First-principles data

Q: What does DFT (r2SCAN) give for Si substituting for Ru at the Σ7 (321)[-111] symmetric tilt grain boundary in CsCl-type RuAl (substituting for Ru 1.2 Å from the boundary plane, one solute atom per 1.00 nm²) (remark: not checked against measurements)?
A: The E_seg relative to a substitutional site in bulk RuAl (negative if bound) is -0.79 eV.

Task: estimate the transition-state theory on HSE06-D3(BJ)//r²SCAN+rVV10 result for the etch step (*N)3Si(NH2) + HF(g) + NH3(g) → (*N)3SiF + NH3(g) + NH3(g) (HF replacing NH2, with NH3 as the proton's relay) on β-Si3N4(10-10) with NH2 and NH coverages of 4.5 and 4.5 nm⁻² (simulation box with 1.32 nm² in-plane area) (remark: r2SCAN+rVV10 missed its lab check on barriers).
Answer: log10 of the rate constant in s⁻¹ for reaction from the adsorbed state at 25 °C -1.4, log10 of the rate constant in s⁻¹ for reaction from the adsorbed state at 250 °C 5.3 and log10 of the rate constant in s⁻¹ for reaction from the adsorbed state at 600 °C 9.0

Q: What does TASK on r²SCAN geometries give for AlN:Tl (P63mc, [Tl] = 1.3×10²¹ cm⁻³, 2.78% of Al sites) (periodic dopants in charge state q = 0, undoped lattice parameters from r2SCAN, w/o SOC) (remark: not checked against measurements)?
A: The ratio of doped to pristine conduction band velocity where E_F would lie with one electron per dopant, corrected for the array's zone folding is 0.93, the spectral weight of the unfolded conduction band at the level corresponding to one electron per dopant is 85 %, the site-projected CB weight on Tl (at the filling level for 1 electron/dopant) is 6.2 % and the contribution of the replaced host atom to the conduction band before doping, at the Fermi level for one electron per dopant is 1.8 %.

Q: What does PBEsol on r²SCAN+rVV10 geometries give for a shorted capacitor of wurtzite Zn0.67Mg0.33O (0001) between Si-ended NiSi2(111) electrodes (8 cation planes thick, ordered alloy with zigzag chains of the rarer cation, fluorite-type NiSi2 strained to fit the film, abrupt single-domain model) (remark: the same calculation in r2SCAN+rVV10 missed its lab check; carriers spilled into the film in r2SCAN+rVV10, so barriers and fields reflect a pinned band edge, not the interface; includes any change in the interface's bonding)?
A: The Φ_n(P away from electrode) − Φ_n(P toward electrode) is 0.03 eV.

Task: estimate the r²SCAN+rVV10 result for the ligand transfer O* + MoF6 → O-MoF5* + F*, which hands F to a top Sn atom (originally bonded to 5 O) on bare (110) surface of rutile SnO2 (periodic surface cell, 1.29 nm² in area) (remark: sensitive to the slab's thickness).
Answer: new fluorine–tin bond length in the product 1.92 Å and new molybdenum–oxygen bond length in the product 1.88 Å

Q: What does optB86b-vdW on r²SCAN geometries give for a potassium dopant on an iridium site (KIr) in iridium oxide (IrO2) in P42/mnm (chemical potentials bounded by the elemental phases or spontaneous vacancy formation, competing compounds not considered) (remark: not checked against measurements)?
A: The K impurity formation energy in the Ir-rich limit, referenced to bulk K is 2.27 eV and the K impurity formation energy in the O-rich limit, referenced to bulk K is -0.57 eV.

Q: What does hybrid DFT (HSE06) give for La on Zr's site next to Ta on Hf's site in HfZrO4 in Pc (polar orthorhombic phase, Hf and Zr in alternate (001) planes, charge -1, spin 1/2, about C1 symmetry, nucleus: O with 1 Hf at 2.07 Å, 2 Zr at 2.19 to 2.20 Å and 1 Ta at 2.30 Å, 2.3 Å from the atom with the most spin)?
A: The ¹⁷O HFC principal value A_ii (lowest in magnitude) is 2.69 MHz, the oxygen-17 hyperfine interaction tensor eigenvalue with the middle absolute value is 4.16 MHz, the ¹⁷O A-tensor eigenvalue of largest magnitude is -6.25 MHz and the core spin-polarisation contribution to A_iso(¹⁷O) is 1.34 MHz.

Q: What does CCSD(T)//ωB97X-D3(BJ) give for the gas-phase protolysis Si(CH3)4 + CH3C(O)OH → Si(CH3)3(OC(CH3)(O)) + CH4?
A: The reaction enthalpy ΔH_r (298 K) is -109.3 kJ mol⁻¹.

Task: estimate the HISS result for interstitial selenium (Se_i) in cubic zinc selenide (total magnetic moment 1 μB for q = +1 and 0 μB for q = 0) (remark: this method missed its lab check).
Answer: (+/0) charge transition level above the VBM 0.53 eV and (+/0) charge transition level below the CBM 2.33 eV

Task: estimate the DFT (r2SCAN) result for an O atom (of a hydroxyl; neighbours Zn at 1.97 Å (which has 5 O), Zn at 2.07 Å (5 O), Zn at 2.09 Å (5 O); H at 0.970 Å; 0.97 Å from the defect) at interstitial H (charge +1; as a hydroxyl; nearest metals Zn at 2.4 Å, Zn at 2.4 Å, Zn at 2.5 Å, Zn at 2.7 Å and In at 2.7 Å) in non-crystalline In–Ga–Zn oxide with [In]:[Ga]:[Zn] = 1:1:4 (remark: not checked against measurements; a learned potential made the glass; without the cell's charged background, about 0.2 eV higher per unit of positive charge; with the core hole its sign may differ).
Answer: initial-state ΔBE(O 1s) vs. the O mean in the defect-free film 0.38 eV and initial-state ΔBE(O 1s) vs. the same atom without the defect 0.85 eV

Q: What does DFT (r2SCAN) give for a near-interfacial V_O defect (neighbor substitution: 2 Hf → 2 Al) in the all-amorphous HfO2/SiO2 heterostructure (distance from interface 1 into the amorphous HfO2: 1.2 Å) (remark: one site in one model; a metastable level in HSE06; the glass itself may hold the carrier; a nearby site is lower; a lower state of another sort isn't counted; involves a charge at which the stack's own anions bond to each other; the same calculation in HSE06 missed its lab check)?
A: The +2/+1 trap level above the valence band edge of amorphous HfO2 is 0.46 eV.

Task: estimate the HSE06 on r²SCAN geometries result for an O atom (bonded to 1 In and 2 Zn; 2.59 Å from the defect) at interstitial H (charge -1; as H on metal; nearest metals In at 1.9 Å, Zn at 2.0 Å, In at 2.2 Å, In at 3.2 Å and In at 3.2 Å) in amorphous oxide of In and Zn in the atomic ratio 1:2 (remark: such values missed their lab check; a learned potential made the glass; usually not the lowest form at this charge).
Answer: ¹⁷O quadrupolar coupling constant C_Q 3.62 MHz

Q: What does DD-r²SCAN give for the lutetium–fluorine complex (LuHf–FO) in monoclinic hafnium oxide in P21/c (3-coordinate O site, mean O–Hf bond length 2.08 Å, spin-only moments 1 μB (charge +1) and 0 μB (charge 0)) (remark: such values missed their lab check)?
A: The effective vibrational energy ħΩ of the charge +1 state along the +1/0 configuration coordinate is 26 meV, the energy released on relaxing charge state 0 from the equilibrium geometry of charge state +1 to its own is 1.40 eV, the mean number of phonons emitted (Huang–Rhys factor) on relaxing in charge state 0 from the charge +1 geometry is 43, the effective vibrational energy ħΩ of the charge 0 state along the +1/0 configuration coordinate is 28 meV and the 0 K emission peak width (FWHM) for capture of a CBM electron by the +1 charge state is 0.55 eV.

Q: What does TASK give for an N vacancy with 2 H atoms added near the interface between Al2O3 and GaN(0001) (d = 6.2 Å into GaN, interface 2: N-polar GaN(000-1)/Al2O3) (remark: one site in one model; a metastable level in HSE06; the passivant doesn't stay bonded at the defect; the same calculation in HSE06 missed its lab check)?
A: The defect transition level (+3/+2) above E_V of GaN is 1.31 eV.

Q: What does r²SCAN on r²SCAN+rVV10 geometries give for an O atom (bonded to C; one of 2 alike) of intact adsorbed CoCp(CO)2 on clean Ge(100)-p(2×2) surface with asymmetric dimers (areal coverage of 0.78 per square nanometer) (remark: less sure, as electrons probably drifted into a level that the hole pulls down)?
A: The Bader charge of O with the core hole (hole charge included) is -0.70 e and the number of electrons gained by the adsorbate on core-hole formation from Bader analysis, which overestimates the charge transfer is 0.46.

Task: estimate the DFT (PBEsol) result for planar-constrained hexagonal h-AlN with 16.7% of the cations replaced by Ca and 16.7% by Zr (in-plane lattice fixed to that of wurtzite (0001) at 0% biaxial strain, one Al32Ca8Zr8N48 special quasirandom structure) (remark: not checked against measurements).
Answer: ΔE relative to the wurtzite film 264.2 meV per formula unit